DFT results

formula	system	method	remark	result
hydroxylated wurtzite ZnO(10-10), with 3.0 terminal OH, 3.0 bridging OH and 3.0 H2O per nm² of surface	surface O atom (bonded to H and 3 Zn; donating an H bond to O; 1.6 Å below the adsorbate-free surface's top heavy atom) beside reacted EtSH (split into C2H5S (on Zn) and H2O (with OH from the slab, with no bond to the surface)), coverage 0.75 per nm²	PBEsol ΔSCF on r2SCAN+rVV10 geometries	its lab check passed, but had no case like this; other products may be lower	E_B(O 1s) (adsorbate-free surface E_vac = 0, calibrated to one experimental line) 536.49 eV; oxygen 1s core-electron binding energy shift (ΔCEBE) from the same level in the substrate 1.44 eV
(0001)-oriented hexagonal La2O3 with a hydroxylated surface carrying 10.0 OH sites per nm²	surface O atom (bonded to O and 3 La; 2.7 Å below the adsorbate-free surface's top heavy atom) beside reacted F2 (split into 2 × F (on La)), coverage 0.83 per nm²	PBEsol ΔSCF on r2SCAN+rVV10 geometries	its lab check passed, but had no case like this; one of several forms of this termination; the surface is metastable, as it has a lower form; other products may be lower; a little less sure, as it converged slowly	E_B(O 1s) (adsorbate-free surface E_vac = 0, calibrated to one experimental line) 535.20 eV
OH-terminated amorphous HfO2 (6.7 OH nm⁻²)	surface O atom (bonded to H and Hf, and to Ta of the adsorbate; 0.2 Å above the adsorbate-free surface's top heavy atom) beside the adsorbed product of the step O-H* + Ta(NtBu)(NEt2)3 → O-Ta(NtBu)(NEt2)2* + HNEt2, coverage 0.84 per nm²	PBEsol ΔSCF on r2SCAN+rVV10 geometries	its lab check passed, but had no case like this; one small patch, and a learned potential made the glass; the product may have lower forms	E_B(O 1s) (adsorbate-free surface E_vac = 0, calibrated to one experimental line) 536.39 eV; oxygen 1s core-electron binding energy shift (ΔCEBE) from the same level in the substrate 1.88 eV
OH-terminated amorphous Ta2O5 (4.7 OH nm⁻²)	surface O atom (bonded to 2 Ta, and to Hf of the adsorbate; 1.9 Å below the adsorbate-free surface's top heavy atom) beside the adsorbed product of the step O-H* + O-Hf(NMe2)3* → (O)2Hf(NMe2)2* + HNMe2 (earlier: Hf(NMe2)4 binds at O-H and loses NMe2 as HNMe2), coverage 0.79 per nm²	HSE06 ΔSCF on r2SCAN+rVV10 geometries	its lab check passed, but had no case like this; one small patch, and a learned potential made the glass; the surface is metastable, as it has a lower form; the product may have lower forms	E_B(O 1s) (adsorbate-free surface E_vac = 0, calibrated to one experimental line) 535.30 eV; oxygen 1s core-electron binding energy shift (ΔCEBE) from the same level in the substrate -0.02 eV
amorphous Al2O3 capacitor with Mo(110) electrodes and 6.2 excess O atoms per nm²	O atom (bonded to 1 B at 1.37 Å and 1 Al at 1.77 Å with an angle of 119°; bonded to the added B; 2.5 Å into the amorphous Al2O3 from the electrode's outer plane) at interstitial B (1.2 Å outside the electrode's outer plane) in a stack	LAK ΔSCF on r2SCAN geometries	atoms' shifts narrowly missed their lab check; one small model of the interface; the stack has a lower, rebuilt form; includes a wider rearrangement of the stack; atoms move off their sites; the oxide's binding energies are probably too high	O 1s core-electron binding energy (CEBE) from the Fermi level, with one-line calibration to experiment 531.31 eV
hydroxylated α-Al2O3(0001) termination with 15.3 μ-OH/nm²	O atom (in Cl2OV; bonded to V; accepting an H bond from O) of the adsorbed product of the step O-H* + VOCl3 → O-VOCl2* + HCl, coverage 0.73 per nm²	r2SCAN ΔSCF on r2SCAN+rVV10 geometries	its lab check passed, but had no case like this; the product may have lower forms; less sure, as electrons probably drifted into a level that the hole pulls down	E_B(O 1s) (adsorbate-free surface E_vac = 0, calibrated to one experimental line) 534.95 eV; oxygen 1s core-electron binding energy shift (ΔCEBE) from the same level in the substrate 0.71 eV; O 1s XPS shift due to final-state effects, measured from the substrate's own peak -1.15 eV
dried amorphous SiO2, with strained, exposed Si and 1.4 free OH per nm²	O atom (bonded to C and Si; one of 3 alike) of intact adsorbed Si(OEt)4, coverage 0.69 per nm²	HSE06 ΔSCF on r2SCAN+rVV10 geometries	its lab check passed, but had no case like this; one small patch, and a learned potential made the glass; the surface is metastable, as it has a lower form; at best metastable, as a reacted form is lower	E_B(O 1s) (adsorbate-free surface E_vac = 0, calibrated to one experimental line) 538.71 eV; oxygen 1s core-electron binding energy shift (ΔCEBE) from the same level in the substrate 0.55 eV
adsorbate-free β-Si3N4(0001)	O atom (bonded to H and C; donating an H bond to N) of intact adsorbed HCOOH, coverage 0.67 per nm²	HSE06 ΔSCF on r2SCAN+rVV10 geometries	its lab check passed, but had no case like this; the surface is metastable, as it has a lower form; at best metastable, as a reacted form is lower	E_B(O 1s) (adsorbate-free surface E_vac = 0, calibrated to one experimental line) 537.96 eV
Pt(111) with a quarter monolayer of O adsorbed at fcc hollows in a (2×2) pattern	surface O atom (bonded to Pt, and to Ru of the adsorbate; 0.9 Å above the adsorbate-free surface's top heavy atom) beside the adsorbed product of the step RuCp2 → Ru(C5H5)* + C5H5*, coverage 0.94 per nm²	PBEsol ΔSCF on r2SCAN+rVV10 geometries	its lab check passed, but had no case like this; the program warned about the relaxation's electronic state; the product may have lower forms	E_B(O 1s) (E_F = 0, calibrated to one experimental line) 529.88 eV
hydroxylated monoclinic ZrO2(-111) surface (4.5 bridging OH/nm²)	O atom (bonded to C, and to Zr of the surface) of intact adsorbed MeCHO, coverage 0.75 per nm²	PBEsol ΔSCF on r2SCAN+rVV10 geometries	its lab check passed, but had no case like this; a bond of the surface opens	E_B(O 1s) (adsorbate-free surface E_vac = 0, calibrated to one experimental line) 535.56 eV; oxygen 1s core-electron binding energy shift (ΔCEBE) from the same level in the substrate 0.73 eV
pristine rutile TiO2(110)	O atom (in C5HF6O2; bonded to C, and to Ti of the surface; one of 2 alike) of reacted hexafluoroacetylacetone (enol) (split into C5HF6O2 (on Ti) and H (on O)), coverage 0.87 per nm²	PBEsol ΔSCF on r2SCAN+rVV10 geometries	its lab check passed, but had no case like this; other products may be lower	E_B(O 1s) (adsorbate-free surface E_vac = 0, calibrated to one experimental line) 537.74 eV; oxygen 1s core-electron binding energy shift (ΔCEBE) from the same level in the substrate 1.62 eV
Ir(111), with a quarter layer of O in fcc hollows (2×2)	surface O atom (bonded to H, and to Si of the adsorbate; 2.0 Å above the adsorbate-free surface's top heavy atom) beside reacted SiH3(NEt2) (split into C4H11NSi (on Ir and O), OH (with O from the slab, with no bond to the surface) and H (on Ir)), coverage 0.98 per nm²	RPBE ΔSCF on r2SCAN+rVV10 geometries	its lab check passed, but had no case like this; other products may be lower	E_B(O 1s) (E_F = 0, calibrated to one experimental line) 531.30 eV
bare W(110)	O atom (in C5H7O2; bonded to C, and to 3 W of the surface) of the adsorbed product of the step Cu(acac)2 → Cu(acac)* + acac*, coverage 0.88 per nm²	PBEsol ΔSCF on r2SCAN+rVV10 geometries	its lab check passed, but had no case like this; the product may have lower forms	E_B(O 1s) (E_F = 0, calibrated to one experimental line) 532.37 eV
hydroxylated rutile SnO2(110) with surface densities of 4.7 terminal and 4.7 bridging OH per nm²	surface O atom (bonded to H and Sn, and to Ga of the adsorbate; donating an H bond to O; 0.1 Å above the adsorbate-free surface's top heavy atom) beside the adsorbed product of the step O-GaEt2* + H2O → O-GaEt(OH)* + C2H6 (earlier: GaEt3 binds at O-H and loses Et as C2H6), coverage 0.78 per nm²	PBEsol ΔSCF on r2SCAN+rVV10 geometries	its lab check passed, but had no case like this; the product may have lower forms	E_B(O 1s) (adsorbate-free surface E_vac = 0, calibrated to one experimental line) 537.32 eV; oxygen 1s core-electron binding energy shift (ΔCEBE) from the same level in the substrate 1.38 eV
adsorbate-free Cu(111)	O atom (bonded to C and Ge, and to Cu of the surface; O-C 1.43 Å, O-Ge 1.87 Å, O-surface Cu 2.04 Å) of intact adsorbed Ge(OMe)4, coverage 1.14 per nm²	PBEsol ΔSCF on r2SCAN+rVV10 geometries	its lab check passed, but had no case like this; at best metastable, as a reacted form is lower	E_B(O 1s) (E_F = 0, calibrated to one experimental line) 531.22 eV
monoclinic HfO2(010) between W(110) electrodes with 5.6 more O per nm²	O atom (bonded to 1 W at 2.10 Å and 2 Hf at 2.13 to 2.17 Å; 2.5 Å from the defect's centre; 2.2 Å into the monoclinic HfO2(010) from the electrode's outer plane) at an O vacancy (3.9 Å into the monoclinic HfO2(010) from the electrode's outer plane) in a stack	LAK ΔSCF on r2SCAN geometries	atoms' shifts narrowly missed their lab check; one small model of the interface; includes a wider rearrangement of the stack; the oxide's binding energies are probably too high	O 1s core-electron binding energy (CEBE) from the Fermi level, with one-line calibration to experiment 529.97 eV
TiN(111)/monoclinic HfO2(001)/TiN(111) capacitor	O atom (bonded to 3 Hf at 2.02 to 2.20 Å; 2.4 Å from the defect's centre; 3.2 Å into the monoclinic HfO2(001) from the electrode's outer plane) at an O vacancy (0.9 Å outside the electrode's outer plane) in a stack	r2SCAN ΔSCF	atoms' shifts narrowly missed their lab check; one small model of the interface; the oxide's binding energies are probably too high	O 1s core-electron binding energy (CEBE) from the Fermi level, with one-line calibration to experiment 531.19 eV
adsorbate-free Ta(110)	O atom (in CO; bonded to C, and to 2 Ta of the surface) of the adsorbed product of the step W(CO)5* → W(CO)4* + CO* (earlier: W(CO)6 dissociates at its bond to CO), coverage 0.81 per nm²	PBEsol ΔSCF on r2SCAN+rVV10 geometries	its lab check passed, but had no case like this; the product may have lower forms	E_B(O 1s) (E_F = 0, calibrated to one experimental line) 531.72 eV
OH/H-terminated Ge(100)-(2×1) (one of each per dimer, all OH on the same side of the dimer row)	O atom (bonded to 2 Ge of the surface) of reacted N2O (split into N2 (with no bond to the surface) and O (on Ge)), coverage 0.78 per nm²	HSE06 ΔSCF on r2SCAN+rVV10 geometries	other products may be lower	E_B(O 1s) (adsorbate-free surface E_vac = 0, calibrated to one experimental line) 534.84 eV
adsorbate-free Ti(0001)	O atom (in C6H5CoO; bonded to C, and to 3 Ti of the surface) of the adsorbed product of the step CoCp(CO)2 → Co(C5H5)(CO)* + CO*, coverage 0.84 per nm²	r2SCAN ΔSCF on r2SCAN+rVV10 geometries	its lab check passed, but had no case like this; the product may have lower forms	E_B(O 1s) (E_F = 0, calibrated to one experimental line) 532.15 eV
OH/H-terminated Si(100)-(2×1) (one of each per dimer, all OH on the same side of the dimer row)	O atom (in C4H12O4Ti; bonded to C and Ti; accepting an H bond from O) of reacted Ti(OMe)4 (turned into C4H13O5Ti (with OH from the slab, on Si)), coverage 0.85 per nm²	PBEsol ΔSCF on r2SCAN+rVV10 geometries	its lab check passed, but had no case like this; the surface is metastable, as it has a lower form; other products may be lower	E_B(O 1s) (adsorbate-free surface E_vac = 0, calibrated to one experimental line) 535.76 eV